Calculated properties

AlAs4Ga6P3 (Imm2), neutral Al on the P site (site 3 of 3), simulation box of 28 atoms; r²SCAN (remark: doubtful); net spin moment of the cell 0.469 μB; largest spin moment on one atom 0.081 μB
YVO4 (I41/amd), Zn substituting for V, 1 in 8; r²SCAN; net spin moment of the cell 3 μB; largest spin moment on one atom 0.585 μB
AuBa2ClO2 (R-3m), neutral Ba vacancy, simulation box of 42 atoms; mBEEF; net spin moment of the cell 2 μB; largest spin moment on one atom 0.251 μB
zircon-type O4SiZr, Ta dopant on a Zr site, sublattice concentration 1/8; r²SCAN+rVV10; net spin moment of the cell 1 μB; largest spin moment on one atom 0.749 μB
ZnTiN2 (I-42d), C substituting for N, 1 in 16; r²SCAN; net spin moment of the cell 1 μB; largest spin moment on one atom 0.388 μB
stannite-type Cu2HgSnTe4, Mn dopant on a Cu site, sublattice concentration 1/8; PBEsol+SOC (remark: doubtful: the moment doesn't fit the electron count, so bands are partly filled on this k-mesh); net spin moment of the cell 4.741 μB; largest spin moment on one atom 4.078 μB; largest orbital moment on one atom, in size 0.049 μB
Bi2Ca2Se5 (P-3m1), As dopant on a Se site (next to 3 Bi), x_As = 5%; r²SCAN+D3(BJ) (remark: doubtful: the moment doesn't fit the electron count, so bands are partly filled on this k-mesh); net spin moment of the cell 0.556 μB; largest spin moment on one atom 0.160 μB
Al2B3N6Sc (Cm), neutral B vacancy (site 2 of 3), simulation box of 36 atoms; r²SCAN+D3(BJ)-ATM; net spin moment of the cell 1 μB; largest spin moment on one atom 0.416 μB
HfN2Zn (P3m1), Si dopant on a N site (6-fold site), sublattice concentration 1/18; r²SCAN+D3(BJ); net spin moment of the cell 1 μB; largest spin moment on one atom 0.203 μB
monoclinic AlF6Na3, Ge dopant on an Al site, sublattice concentration 1/4; GGA-PBEsol; net spin moment of the cell 1 μB; largest spin moment on one atom 0.279 μB
Cl6TiV (C2/m), Co dopant on a vanadium site, sublattice concentration 1/4; r²SCAN; net spin moment of the cell 0.000 μB; largest spin moment on one atom 2.588 μB
Cu2GaAlTe4 (I-42m), Mn substituting for Cu, 1 in 8; mBEEF (remark: doubtful: the moment doesn't fit the electron count, so bands are partly filled on this k-mesh); net spin moment of the cell 4.75 μB; largest spin moment on one atom 4.346 μB
O6SnSrTe (P312), Nb dopant on a Sn site, sublattice concentration 1/6; r²SCAN; net spin moment of the cell 1 μB; largest spin moment on one atom 0.399 μB
Mn5PtNi6 (Pmmm), neutral O interstitial, 24-atom cell; HISS; net spin moment of the cell 50.3 μB
zircon-type LuVO4 (I41/amd), Ta substituting for Lu, 1 in 6; GGA-PBEsol (remark: doubtful: the moment doesn't fit the electron count, so bands are partly filled on this k-mesh); net spin moment of the cell 1.185 μB; largest spin moment on one atom 0.262 μB
BLiO3Sr (P2_1/c), La dopant on a Sr site, sublattice concentration 1/4; r²SCAN; net spin moment of the cell 1 μB; largest spin moment on one atom 0.194 μB